Simulation summary

a near-interface oxygen vacancy in the Al2O3/As-terminated GaAs(001) stack (d = 4.0 Å from interface 1 (upper As-terminated GaAs(001)/a-Al2O3 interface) into amorphous Al2O3, coordinated by 3 Al) was studied in TASK (remark: one site in one model; a metastable level in HSE06; not converged with the cell's size; a lower structure may be missing; the same calculation in HSE06 missed its lab check), where its +2/+1 CTL relative to the GaAs VBM equals 0.46 eV.